Formula  Space group  Case  Method  Remark  Valence band maximum below the vacuum level [eV]
hexagonal SeTeW  P63mc, No. 186  2D slab, 2 layers  LDA  doubtful  5.58
sinoite (disilicon dinitride oxide)  -  (0 1 0) surface, 8.3 Å film  HSE06@PBE  -  7.49
MgCd2Te3  P3m1  (11-20) surface, 4.7 Å film  HSE06@PBE  -  6.04
orthorhombic rubidium trisulfide  Cmc21, No. 36  (1 0 0) surface, 7.4 Å film  HSE06@PBE  -  5.15